{"compound": "S4 Te1 Zn5", "space_group": "#156", "method": "Stillinger-Weber (force field)", "average volume per atom [Å3/atom]": 21.8}
{"compound": "Cd2 Hg1 Se3", "space_group": "#9", "system": "+0.75% equibiaxial strain in (001)", "method": "HSEsol", "calculated Eg [eV]": 0.81}
{"compound": "Ge3 In1 Ni4", "space_group": "#229", "method": "DFT (r2SCAN)", "remark": "doubtful", "lowest ω_opt(Γ) (< 0 if imaginary) [cm-1]": -45.70}
{"compound": "B1 Mg3 N3", "space_group": "#123", "method": "DFT (r2SCAN)", "arithmetic mean of the Voigt and Reuss shear moduli [GPa]": 58.82, "Hill Young's modulus EH [GPa]": 152.8, "C11 [GPa]": 300.2, "C12 [GPa]": 17.68, "C13 [GPa]": 53.19}